First-principles data

Task: estimate the LDA result for Al substituting for S in GaS in R-3m (1 in 26) (remark: doubtful: it includes the strain energy of another functional's geometry).
Answer: substitution energy 4.1 eV

Q: What does optB86b-vdW give for a Hg_{Cd} center (site 6 of 6) in CdS (cadmium sulfide) in Cm (substitution level 1/18) (remark: doubtful: it includes the strain energy of another functional's geometry)?
A: The substitution energy is 1.1 eV.

Q: What does TM give for a Sb_{Te} center (site 2 of 2) in In3LaTe6Y2 in C2/m (substitution level 1/18) (remark: doubtful: it includes the strain energy of another functional's geometry)?
A: The substitution energy is 1.1 eV.

Task: estimate the r²SCAN result for a Lu_{Ti} center (8-fold site) in hexagonal pentatitanium trisilicide (substitution level 1/20).
Answer: substitution energy 1.7 eV

Q: What does r²SCAN give for an Au_{Co} center (next to 6 Al and 6 Co) in Al2Co2Ti in R3m (substitution level 1/14) (remark: doubtful: it includes the strain energy of another functional's geometry)?
A: The substitution energy is -0.1 eV.

Q: What does HSE06+D3(BJ) give for a Si_{As} center in β-arsenic telluride in R-3m (substitution level 1/14)?
A: The substitution energy is 0.2 eV.

Task: estimate the HSE06 result for an As_{Si} center in OSiTi3 in Cmcm (substitution level 1/6).
Answer: substitution energy -0.3 eV

Task: estimate the PBEsol result for a Sb_{Ge} center in GeI2Sr4Te in P2/m (substitution level 1/4).
Answer: substitution energy -1.2 eV

Task: estimate the TM result for Sc substituting for Ti (14-fold site) in Ti10Sn7 in P-31m (1 in 20) (remark: doubtful: it includes the strain energy of another functional's geometry).
Answer: substitution energy 0.0 eV

Q: What does LDA give for a Ti_{Ga} center (site 2 of 3) in Ga5InSb6 in P2 (substitution level 1/10) (remark: doubtful: it includes the strain energy of another functional's geometry)?
A: The substitution energy is 1.2 eV.

Task: estimate the r²SCAN+SOC result for a Si_{C} center (site 1 of 2) in C2Hf4N3Nb in Cm (substitution level 1/6) (remark: doubtful: it includes the strain energy of another functional's geometry).
Answer: substitution energy 4.2 eV

Task: estimate the PBEsol result for a W_{Sc} center (next to 2 As, 3 Sb and 1 Te) in AsSb2Sc4Te in P2/m (substitution level 1/16).
Answer: substitution energy 4.3 eV